formula  symmetry  functional  result
SrCaSi4  P-3m1  r2SCAN meta-GGA  color coordinate L* 72; a* value -3; CIE 1976 b* coordinate 5; CIE 1976 a,b chroma 6
La8Bi5As  I-4  r2SCAN+rVV10  bulk resistivity times mean free path along the axis where the product is largest 58.9 ×10⁻¹⁶ Ω m²; current spin polarization -5 %